Computed values

[r2SCAN] Fe2NbGe (Fm-3m): magnetic moment = 0.00 μB/atom
[r²SCAN+rVV10] Ba7In2SbN2 (Cmmm): magnetic moment = 0.08 μB/atom
[r2SCAN] PuP5 (P2_1/m): magnetic moment = 0.00 μB/atom
[r²SCAN+U] Na3Ce2(CO3)4F (P63/mmc): magnetic moment = 0.09 μB/atom
[r2SCAN] Rh2FeGe (P4/mmm): magnetic moment = 0.00 μB/atom [lab value: Rh2FeGe (phase not stated): saturation moment per atom = 0.547 μB (77 K, in 3 kOe)]
[r²SCAN+rVV10] CaGd2Po4 (P2/m): magnetic moment = 0.00 μB/atom
[r2SCAN] Pu2BrF4 (R-3m): magnetic moment = 1.57 μB/atom
[r²SCAN+U] LiCr2SbO6 (R3): magnetic moment = 0.60 μB/atom
[r2SCAN] plutonium(III) oxysulfide (P-3m1): magnetic moment = 0.00 μB/atom
[r2SCAN] Ni4Cu3 (I4/mmm): magnetic moment = 0.00 μB/atom
[r²SCAN+U] Cs4Np3Si4O17 (C2/m): magnetic moment = 0.11 μB/atom
[r2SCAN] Cr5Ir (P4/mmm): magnetic moment = 0.50 μB/atom
[r2SCAN] MnAu3Zn5 (P6_3/mcm): magnetic moment = 0.00 μB/atom
[r²SCAN+U+rVV10] KAgFeBr5 (C2/c): magnetic moment = 0.00 μB/atom
[r²SCAN+rVV10] Ag2NiVSe4 (P-42m): magnetic moment = 0.00 μB/atom
[r²SCAN+U] Cs4Np3O10 (I4/mmm): magnetic moment = 0.00 μB/atom
[r2SCAN] BiCrS2 (R-3m): magnetic moment = 0.00 μB/atom
[r²SCAN+rVV10] TlCuScBr6 (C2): magnetic moment = 0.00 μB/atom
[r2SCAN] Sc6MnAl2 (P-62m): magnetic moment = 0.12 μB/atom
[r2SCAN] W3Cr (Fm-3m): magnetic moment = 0.06 μB/atom
[r2SCAN] U2RuC2 (I4/mmm): magnetic moment = 0.00 μB/atom
[r2SCAN] Sc5Al2Sb (I4/mcm): magnetic moment = 0.00 μB/atom
[r²SCAN+U] BiMn2O6 (P-31m): magnetic moment = 0.00 μB/atom
[r2SCAN] MnAu3 (I4/mmm): magnetic moment = 0.00 μB/atom